polar Pca2₁ phase of HfO2 with 3.12 cat.% Sr and compensating vacancies on 1.56% of O sites, Hf31SrO63 SQS (one configuration), (001) film, in-plane strain -1% biaxial, single domain, long axis labelled 1, polarization axis labelled 3 with its sense taken from the fluorite parent
functional: r2SCAN+rVV10
remark: not checked against measurements
piezoelectric modulus e33: -1.13 C m⁻²
piezoelectric modulus e31: -1.10 C m⁻²
piezoelectric modulus e32: -1.53 C m⁻²
piezoelectric modulus e15: -0.13 C m⁻²
piezoelectric modulus e24: 0.62 C m⁻²

amorphous InGaZnO_x (In/Ga/Zn molar ratio 1/3/2), O atom (bonded to 2 Ga and 1 Zn; 2.69 Å from the defect) at an O vacancy (charge +2; the missing O was bonded to 3 Ga; nearest metals Ga at 1.9 Å, Ga at 1.9 Å, Ga at 2.4 Å, Zn at 2.7 Å and Zn at 3.1 Å)
functional: DFT-r2SCAN
remark: such values missed their lab check; a learned potential made the glass
NQCC C_Q for ¹⁷O: 6.15 MHz
asymmetry parameter η of the electric field gradient tensor: 0.76

one C atom replacing one Si atom 1.9 Å under the Si-terminated (10-12) face of TaSi2, structural relaxation displaces carbon from the site
functional: RPBE on rescaled rev-vdW-DF2 geometries
remark: the same calculation in rev-vdW-DF2 missed its lab check on pure metals
ΔEf(C_Si) vs. CH4(g) − 2 H2(g) and solid Si: 3.48 eV
energy change on moving the impurity to this site from an equivalent site 4.2 Å below the surface: -1.09 eV

amorphous InGaZnO_x (In/Ga/Zn molar ratio 2/2/1), O atom (neighbours Zn at 2.04 Å (which has 4 O), In at 2.06 Å (5 O), In at 2.25 Å (5 O), Zn at 2.27 Å (4 O); 2.63 Å from the defect) at interstitial H (charge -1; as H on metal; nearest metals Ga at 1.7 Å, Zn at 1.7 Å, In at 3.0 Å, Ga at 3.0 Å and In at 3.2 Å)
functional: HSE06 on r2SCAN geometries
remark: such values missed their lab check; a learned potential made the glass; usually not the lowest form at this charge; includes a lasting rearrangement of the glass
NQCC C_Q for ¹⁷O: 2.93 MHz
asymmetry parameter η of the electric field gradient tensor: 0.79

tetragonal CuAl2 (copper dialuminide) in I4/mcm, tetragonal, V_Cu–Ar complex, Ar surrounded by 11 Al and 3 Cu, one Al atom transferred from the Al to the Cu sublattice
functional: RPBE on rescaled r2SCAN geometries
remark: not checked against measurements; the small cell strains the interstitial, raising its energy
Eb of interstitial Ar to the vacancy (no ZPE, Eb > 0 for attraction): 1.59 eV
trapping energy of interstitial argon at the vacancy (positive if trapping is favourable, including r2SCAN zero-point energy): 1.59 eV

ring-C6 adsorbed on Si-terminated C54-TiSi2(111), ring-C6: a ring of bare carbon atoms
functional: rev-vdW-DF2
remark: the surface itself rearranges
sum of net atomic Bader charges over the adsorbate: -4.55 e
ΔWF on adsorption, 1.36 nm² per adsorbate: 0.12 eV
highest harmonic vibrational frequency of the adsorbate: 1290 cm-1

Si–H bond cleavage in SiF3-H by OH⁻ in aqueous solution, 3 additional explicit water molecules, 1 M etchant, associative mechanism
functional: ωB97M-V/SMD//B3LYP-D4
remark: this method missed its lab check
electronic energy change on forming the reactant complex from the isolated reactants: -18.7 kJ/mol
adduct-intermediate electronic energy measured from the reactants at infinite separation: -146.3 kJ/mol
electronic energy of the second transition state relative to the separated reactants (Si-O forms, Si-H breaks and 3 H transfers): -49.1 kJ/mol
electronic energy of the post-reaction complex with respect to the separated reactants: -213.5 kJ/mol

amorphous ZrO2, one Ne atom, at one cell's bottleneck, centred 1.49 Å from the nearest atom of the undisturbed glass, closest contact Ne to O 2.19 Å
functional: r2SCAN+rVV10
remark: not checked against measurements; a learned potential made the glass; bonds of the glass change
activation energy of permeability (peak of the lowest-barrier path across the glass, gas-phase reference): 3.12 eV
overall diffusion barrier along the optimal minimum-energy path (MEP) through the glass, referenced to the lowest-energy site: 2.90 eV
change in the permeation barrier due to zero-point motion: 0.04 eV

gaseous FeCl2(CO)2, name: dicarbonyldichloroiron
functional: ωB97M-V//ωB97X-D3(BJ)
remark: not checked against measurements; a ground state's spin is unsure
adiabatic ionization energy: 9.16 eV

the aqueous cleavage of the Si-N bond of Si(OH)3-NH2 (a cluster model of silicon nitride) by HCl, 3 further explicit waters, etchant at 1 mol/L, its parts already together, associative path
functional: ωB97M-V/SMD//B3LYP-D4
remark: this method missed its lab check
ΔG of the reactant complex vs. separated reactants (25 °C): -26.2 kJ/mol
ΔG_TS1 relative to the sum of the isolated reactants (Si–Cl bond making, T = 25 °C): -3.5 kJ/mol
relative Gibbs energy of the intermediate adduct (25 °C, separated reactants taken as zero): -12.2 kJ/mol
free energy of the second transition state (Si–N bond breaking) relative to the isolated reactants at 25 °C: 17.3 kJ/mol
product-complex free energy at 25 °C, referenced to the free reactants: -7.4 kJ/mol

amorphous gallium zinc oxide with an atomic Ga:Zn ratio of 2:1, Ga atom (with a share of the trapped electrons; neighbours O at 1.94, 1.94 and 2.23 Å; H at 1.76 Å; nearest metal Ga at 2.50 Å; 1.74 Å from the defect) at an O vacancy holding one H (charge -1; as H on metal; the missing O was bonded to 2 Ga and 2 Zn; nearest metals Ga at 1.1 Å, Ga at 1.7 Å, Zn at 2.5 Å, Ga at 3.2 Å and Zn at 3.4 Å)
functional: LAK on r2SCAN geometries
remark: such values missed their lab check; a learned potential made the glass; metals trap two of the electrons, and in HSE06 such forms are almost never as stable as charge +1; includes a lasting rearrangement of the glass; the sign means little, as η is near 1
C_Q(⁷¹Ga): -19.1 MHz
asymmetry parameter η of the electric field gradient tensor: 0.83

anation of aqueous [NbCl5(H2O)] by Cl⁻ to give [NbCl6]⁻ and H2O
functional: r2SCAN-D4/SMD//B3LYP-D4 with 12 explicit outer waters
remark: the same calculation in ωB97M-V/SMD missed its lab check; the method's mean absolute error on like measurements is 1.9 log units
log10 of the stability constant at 25 °C: -7.9

substitutional Sn on the Ga site plus added F near the a-SiO2/a-InGaZnO4 heterointerface (interface model 2), in the amorphous InGaZnO4, 2.5 Å away from interface 1
functional: DFT-HSE06
remark: one site in one model
total spin magnetic moment (q = 0): 0.00 μB

hydroxylated α-cristobalite SiO2(101) (single silanols, 4.9 OH/nm²), O atom (in CH3O3S; bonded to S; accepting 2 H bonds from O) of the adsorbed product of the step OH* + MeSO3H → O3SMe* + H2O, adsorbed at a surface density of 0.61 × 10¹⁴ per cm²
functional: HSE06 ΔSCF on r2SCAN+rVV10 geometries
remark: not checked against measurements; the product may have lower forms
O 1s core-level shift vs. S-bonded O in gaseous MeSO3H: -0.02 eV

one Cr atom on a suspended graphene membrane with two adjacent carbon atoms missing, adatom at its binding site
functional: r2SCAN+rVV10
remark: this method missed its lab check
distance from the sheet's mid-plane: 0.72 Å

the reaction 3 Mo(PF3)6(g) + 1/3 Si3H8(g) → Mo3Si(s) + 18 PF3(g) + 4/3 H2(g)
functional: ωB97M(2) with measured sublimation enthalpies and rev-vdW-DF2's formation energy of the solid
remark: the same calculation in ωB97M-V missed its lab check
heat of reaction at 298 K (ΔH): 7.49 eV

amorphous SiOCN with 11% H (modelled as Si40O40N18C10H14), reaction Si-O + H2O → Si-OH + H-O of one molecule with one Si-O bond, at one 1.67 Å bond picked for a low product, with the attacked Si bonded to 3 O and 1 C, and the leaving O to 2 Si at an angle of 172° to the bond
functional: r2SCAN+rVV10
remark: not checked against measurements; the glass is a bond-switching model
insertion energy of the intact molecule from the gas phase to a site beside the bond in the empty glass: -0.61 eV

bare Cu(111) slab, reaction Ru(tmm)(CO)3 → Ru(CO)3* + tmm* (Ru(tmm)(CO)3 = tricarbonyl(trimethylenemethane)ruthenium) at a full inhibitor layer of CF3COOH (bound by CF3COOH → C2O2F3* + ½ H2; 6.1 per nm²), 1.48 nm² slab cell, gas phase at 10 Pa
functional: transition-state theory on optB88-vdW//r2SCAN+rVV10
remark: not checked against measurements; a surface atom is drawn up, over an unknown barrier; from a constrained structure, not a true saddle; with estimated vibrations
log10 of the forward rate constant from the adsorbed state (s⁻¹) at 250 °C: -15.7

WBr5 on W(110)
functional: detailed balance with unit sticking on rev-vdW-DF2
remark: this method missed its lab check on binding energies; some starts fell apart, so it may be short-lived
log10 of the rate constant for desorption in s⁻¹ at 200 °C: -46.5
log10 of the rate constant for desorption in s⁻¹ at 300 °C: -35.2
log10 of the rate constant for desorption in s⁻¹ at 400 °C: -27.4

cleavage of the SFBr–F bond in gas-phase SF2Br
functional: PBE0-D3(BJ)//ωB97X-D3(BJ)
remark: not checked against measurements
D_0: 2.20 eV

CH3CHCH adsorbed on the N-terminated (10-11) surface of ε-TaN
functional: rev-vdW-DF2
sum of net atomic Bader charges over the adsorbate: -1.18 e
ΔWF on adsorption, 1.12 nm² per adsorbate: -0.45 eV
highest harmonic vibrational frequency of the adsorbate: 3051 cm-1

Zn/Ta co-substituted anatase TiO2 with 1 Zn and 2 Ta on the Ti sublattice per 8 f.u., T = 0 K, single domain, strain fixed at the zero-stress geometry, most favorable configuration found, SG Cm, ideal anatase cell axes, a ≤ b
functional: DFT-PBEsol
remark: the same calculation in r2SCAN+rVV10 missed its lab check; the cell is polar, so this may be a frozen ferroelectric's response
mean static dielectric constant ε0: 67.6
a-axis static dielectric constant: 103
total (electronic + ionic) dielectric constant along b: 76.3
static dielectric tensor component εcc: 23.5

2×1 reconstruction of the clean Si(001) surface, reaction SiH3Cl(g) → SiH2Cl* + H* (dissociative adsorption) at the two atoms of one dimer (bare Si and bare Si), lateral cell area of 2.36 nm²
functional: transition-state theory on RPBE//r2SCAN+rVV10
remark: r2SCAN+rVV10 missed its lab check on barriers
log10 of the number of barrier crossings per second per free site from the gas at 1 Torr, 400 °C: 0.1
log10 of the number of barrier crossings per second per free site from the gas at 1 Torr, 600 °C: 0.5
log10 of the number of barrier crossings per second per free site from the gas at 1 Torr, 800 °C: 0.8
log10 of the number of barrier crossings per second per free site from the gas at 1 Torr, 1000 °C: 1.0

Fe_5/graphene, adsorbed without reacting with the surface
functional: DFT-PBEsol
remark: the same calculation in r2SCAN+rVV10 missed its lab check
energy of the heaped or upright form less the flat-lying form: -1.22 eV

amorphous HfO2 with 6.7×10¹⁴ OH/cm², reaction Ru(tmm)(CO)3 → Ru(tmm)(CO)2* + CO (Ru(tmm)(CO)3 = tricarbonyl(trimethylenemethane)ruthenium) at a full inhibitor layer of aniline (bound by aniline + OH* → C6H6N* + H2O; 4.2 per nm²), less one molecule per cell,, 1.19 nm² slab cell, gas phase at 10 Pa
functional: transition-state theory on optB88-vdW//r2SCAN+rVV10
remark: not checked against measurements; from a constrained structure, not a true saddle; one patch of a glass that a learned potential made; with estimated vibrations
common logarithm of the net per-site reaction rate in s⁻¹ at 150 °C, competition from other reactions ignored: -21.2
common logarithm of the net per-site reaction rate in s⁻¹ at 250 °C, competition from other reactions ignored: -17.2
common logarithm of the net per-site reaction rate in s⁻¹ at 350 °C, competition from other reactions ignored: -14.5

six-coordinated surface site of ScF3(100), top Sc atom (originally bonded to 6 F) carrying 2 I (the surface has 2 F fewer), A = 1.62 nm² per surface cell
functional: r2SCAN+rVV10
Bader atomic charge of Sc: 2.15 e
summed ligand Bader charge: -1.27 e
Δz(Sc), outward positive: -0.26 Å
shortest scandium–surface bond length: 2.00 Å
number of surface atoms still bonded to the Sc atom: 4

clean (110) surface of RuAl, surface Ru atom (bonded to H, 6 Al and 4 Ru, and to Si of the adsorbate; 0.2 Å above the adsorbate-free surface's top heavy atom) beside reacted SiH(NMe2)3 (split into C6H18N3Si (on Ru) and H (on Ru)), adsorbed at a surface density of 1.00 × 10¹⁴ per cm²
functional: RPBE ΔSCF on r2SCAN+rVV10 geometries
remark: its lab check passed, but had no case like this; its calibration, in a metal, may not carry over; other products may be lower
Ru 3d5/2 core-level binding energy (CLBE, Fermi-level reference, aligned to one measured peak): 278.99 eV

isolated system of one neutral helium atom and one neutral boron atom, lowest electronic state found, unrestricted calculation
functional: scalar-relativistic r2SCAN
mean-square total spin ⟨S²⟩ at a distance of 0.6 Å: 3.75
mean-square total spin ⟨S²⟩ at a distance of 0.7 Å: 3.75
mean-square total spin ⟨S²⟩ at a distance of 0.8 Å: 3.75
mean-square total spin ⟨S²⟩ at a distance of 0.9 Å: 3.75
mean-square total spin ⟨S²⟩ at a distance of 1 Å: 0.76
mean-square total spin ⟨S²⟩ at a distance of 1.1 Å: 0.76

C_Si substitutional defect at the coincidence-site interface of tetragonal-phase WSi2(110) and Ti-terminated TiN(111), Γ = 1/0.71 atoms/nm², 4:9 interface supercell, twisted by 0.2°, TiN lattice strained 1.2% and 0.4%
functional: DFT-r2SCAN
remark: not checked against measurements; an idealized interface, with no sites tried inside the TiN; the solute relaxes over 1 Å off that site
E_seg,min (from a substitutional site in bulk WSi2, negative if bound): -2.11 eV

NiSi2 (nickel disilicide), close-packed step with a triangular microfacet (type B) between (111) terraces, fluorite structure, unreconstructed, terrace ending in a whole Si-Ni-Si layer, one layer high, from the vicinal (110) surface with terraces 4.4 Å wide, third lowest-energy edge termination in PBEsol at midway chemical potentials, whose least coordinated atom is Si with 3 neighbours, with 1 more Si atom per period than the crystal and its terraces would have, for the Si atom with 3 neighbours within 2.80 Å
functional: DFT-PBEsol
atomic shift from the bulk-truncated position perpendicular to the vicinal plane (positive toward the vacuum): -0.36 Å
average bond length change relative to bulk: -2.7 %

AlMe3 adsorbed on bare tetragonal SrTiO3(001), TiO2-ended, coverage 0.83 per nm², intact
functional: r2SCAN+rVV10
remark: the real surface's reconstruction is left out; at best metastable, as a reacted form is lower in r2SCAN+rVV10
adsorbate charge state from Bader charge analysis (net charge, electron gain negative): 0.23 e
adsorbate-induced shift of the vacuum level: 0.00 eV

IrF(ads) → Ir(ads) + F(ads) on O-covered Ir(211) (11.0 O atoms/nm²), lateral cell area: 1.09 nm²
functional: RPBE//rev-vdW-DF2
remark: the barrier may be too high, as the path starts above the reactants' lowest state; the layer rearranges into a higher form than its reference, and a lower one may exist; the search may have missed a lower arrangement of the layer
transition-state destabilisation relative to the clean surface, both energies referenced to the gas (positive = less stable): 1.59 eV